Calculated properties

[r2SCAN+rVV10] initially clean monoclinic HfO₂(1̄11) with 3.1 × 10¹⁴ O atoms per cm² replaced, each by 2 Cl atoms, A = 1.31 nm² per surface cell: number of back bonds broken in the simulation cell = 0.0